Computed values

Task: estimate the rVV10 result for orthorhombic iron tetrachloride (FeCl$_4$) (No. 65).
Answer: largest spin moment on one atom 1.661 μB

Task: estimate the MACE-MPA-0 (machine-learned potential) result for monoclinic Pb$_2$GeSiTe$_8$ (No. 12).
Answer: formation energy 0.02 eV/atom

Task: estimate the LAK result for cubic AlPdNiIn (No. 216).
Answer: density of states within about 0.2 eV of the Fermi level 0.383 states/eV per atom and mean Fermi velocity 8.772 10⁵ m/s

Q: What does DFT (r2SCAN) give for hexagonal HfTa$_2$ (No. 191) (remark: without LO-TO splitting)?
A: The highest zone-center phonon is 150 cm-1.